r2SCAN+rVV10 predicts that the reaction Si-H + H2S → Si-SH + H2 of one molecule with one Si-H bond in amorphous SiCN:H with a hydrogen content of 39 at.% (simulation cell Si36N22C28H54) (at one 1.49 Å bond picked for a low transition state, with the attacked Si bonded to 1 H, 2 N and 1 C, and the leaving H to 1 Si, in the product) (remark: the glass is a bond-switching model) has a separation between the Si under attack and the incoming molecule's S of 2.20 Å.